{"compound": "theta-aluminium oxide", "system": "missing Al atom, charge -2, spin 1/2, on the Al site with 4 O at a mean 1.77 Å, about Cs symmetry, nucleus: Al with 4 O at 1.73 to 1.77 Å, 3.18 Å from the atom with the most spin", "method": "DD-PBE0 on HSE06 geometries", "remark": "the isotropic part lacks core polarization", "isotropic ²⁷Al hyperfine coupling a [MHz]": -0.47, "axial ²⁷Al hyperfine coupling b (A∥ = a + 2b) [MHz]": 0.61}
{"compound": "wurtzite aluminium nitride", "space_group": "P63mc, hexagonal", "system": "pair made of a N self-interstitial and an interstitial H atom, charge +1, spin 1/2, about C1 symmetry, nucleus: Al with 4 N at 1.84 to 1.88 Å, 1.86 Å from the atom with the most spin", "method": "r²SCAN on HSE06 geometries", "remark": "the isotropic part lacks core polarization", "isotropic ²⁷Al hyperfine coupling a [MHz]": -22.7, "axial ²⁷Al hyperfine coupling b (A∥ = a + 2b) [MHz]": 0.37}